Calculated properties

Formula & Symmetry & System & Method & Result \\
\hline
Mg$_{3}$WAs$_{3}$ & Cmcm & - & DFT-PBEsol & calculated bandgap energy 0.00 eV \\
ScInN2 & Pmmn & at 6 GPa & DFT-r2SCAN & unit-cell edge length a 3.231 Å; b-axis lattice constant 4.552 Å; unit-cell edge length c 6.386 Å; theoretical density 6.641 g/cm^3; ⟨d$_{NN}$⟩ 2.237 Å; minimum distance from N to its nearest neighbors 2.208 Å \\
Cu4Si2Te5S & Cm & - & DFT-PBEsol & volume per atom 23.8 Å^3/atom \\
ordered Cd$_{2}$NBr$_{0.5}$I$_{0.5}$ & R$\bar{3}$m & on the lattice of Ca4N2BrI & DFT-HSE06 & calculated bandgap energy 0.00 eV \\